Calculated properties

Hg8S6TeSe in Cm by hybrid DFT (HSE06) -> enthalpy of mixing ΔH_mix from the Pm end members Hg4S3Te and Hg4S3Se 1.680 meV atom⁻¹